Compound & Symmetry & Case & Theory & Ionization potential [eV] \\
\hline
orthorhombic AgInS$_2$ & Pmn2$_1$ & (100) slab, 4.1 Å slab & r²SCAN & 5.71 \\